Computed values

[HSE06 on r2SCAN geometries] low-density non-crystalline InGaZnO4 (mass density 4.75 g/cm³), O atom (bonded to 2 In and 2 Zn; 3.89 Å from the defect) at interstitial H (charge +1; as a hydroxyl; nearest metals Ga at 2.4 Å, In at 2.7 Å, Zn at 2.9 Å, In at 2.9 Å and Zn at 3.2 Å) (remark: such values missed their lab check; a learned potential made the glass): ¹⁷O quadrupole coupling C_Q (eQV_zz/h) = 2.25 MHz
[rev-vdW-DF2//r2SCAN+rVV10] reconstructed hydroxylated hexagonal La2O3(0001) (OH-terminated) with 2.5 OH/nm² replaced by F, 1.20 nm² surface cell: modification-induced vacuum level shift, measured against the potential deep inside the slab = -0.08 eV
[ωB97X-D3(BJ)] insertion reaction AlCl3 + SiCl2 → Al(SiCl3)Cl2 in the gas phase: product Al-Cl distance for the bond that was broken = 3.67 Å, MBO of the broken Al–Cl bond in the product = 0.04, length of the newly formed Al–Si bond in the product = 2.41 Å, MBO of the newly formed Al–Si bond in the product = 0.87, length of the newly formed Si–Cl bond in the product = 2.04 Å, MBO of the newly formed Si–Cl bond in the product = 1.20
[rev-vdW-DF2] adsorbate-free Cu2O(111), ordered monolayer of the alcohol C18H38O (R-OH → RO* + H*, R = octadecyl, H* on a surface anion) (remark: this kind of calculation missed its lab check; a non-stoichiometric surface may be more stable; at one density or more, not every molecule is bonded to the surface; at one density or more, protons moved, so the layer isn't quite the equation's product; at one density or more, includes a rearrangement of the surface): preferred areal density based on per-molecule energy (3.23 versus 4.84) = 3.23 molecules/nm²
[r2SCAN+rVV10//rev-vdW-DF2] TaH(CH3)3Cl_ads → Ta(CH3)3Cl_ads + H_ads on aluminum-terminated Al3Ta(110) (remark: this method puts whole depositions too far uphill): reaction energy at infinite separation of the adsorbed species = 0.25 eV
[HISS] zinc-blende Si0.5Ge0.5, Sb_Si–V_Ge, chemically ordered alloy, total spin moment of 0 μ_B in the -1 charge state and 1 μ_B in the -2 charge state (remark: it has rearranged away from the named sites; the same atoms are lower as another defect; a lower electronic state was found; such values missed their lab check): E(q = -1, Req of q = -2) − E(q = -1, Req of q = -1) = 0.03 eV, E(q = -2, Req of q = -1) − E(q = -2, Req of q = -2) = 0.37 eV
[DFT-r2SCAN] bcc Mo Σ3(110) twist GB with W solute, occupying Mo lattice sites, 4.75 solutes per nm² (remark: the solute's site lies off the boundary plane): closest W-Mo approach = 2.72 Å, min. W-W interatomic distance, d_min = 2.73 Å, Q_Bader of solute W = -0.12 e, solute-induced expansion normal to the boundary (relative to the clean boundary) = 0.01 Å
[B3LYP-D4/C-PCM] transition state 3 in the aqueous-phase Si–N scission of the SiCN model cluster Si(NH2)3-N(CH3)SiH3 by HF, 3 further explicit waters, etchant at 1 mol/L, associative path; at this point: H transfer: length of the Si–N bond to the leaving group = 2.091 Å, imaginary-mode frequency νi (magnitude) = 748 cm^-1
[optB88-vdW//r2SCAN+rVV10] wurtzite CoO(0001) with 5.7 bridging OH per nm² (a model of native cobalt oxide), HfCl4 adsorbed, 1.40 nm² supercell (remark: not checked against measurements; includes a rearrangement of the surface; this method nearly closes the oxide's gap): adsorption energy of the intact molecule, negative when bound = -2.90 eV
[HSE06 + Boltzmann transport with a constant mean free path] Ga1 I1 Y1 (#164), after r2SCAN structural relaxation (remark: the same calculation in r2SCAN missed its lab check; without dispersion, so weakly bound layers or chains may lie too far apart; its Fermi surface is small, so slight doping could change this greatly; so anisotropic that a polycrystal's value can lie far from the mean): ordinary RH at 295 K (H ∥ a, low-field limit, negative if electron-like) = 102 ×10⁻¹⁰ m³/C, low-field ordinary Hall coeff. (295 K, B ∥ c, n-type negative) = -154 ×10⁻¹⁰ m³/C, 295 K ordinary Hall coeff. (low field, avg. over directions, − for electrons, + for holes) = 16.9 ×10⁻¹⁰ m³/C
[r2SCAN+rVV10] Ge(111):H (1 H per top Ge), etch step (*Ge)SiH2F + H(g) → *Ge• + SiH3F(g) (H• breaking the last Si-Ge back bond, from the Si side), 1.25 nm² surface cell (remark: its k-points omit Γ, so the gap may be too wide): E_HOMO − E_vac of the slab before reaction = -4.78 eV, E_LUMO − E_vac of the slab before reaction = -3.30 eV, highest occupied energy level of the slab relative to vacuum after the reaction step and removal of any gaseous product = -4.71 eV, E_LUMO of the reacted slab (E_vac = 0, any gas product removed) = -4.11 eV
[DFT-PBEsol] ruthenium cluster (n = 4) on a monolayer WSe2 support, no reaction with the surface (remark: the same calculation in r2SCAN+rVV10 missed its lab check): energy of the heaped or upright form less the flat-lying form = -1.17 eV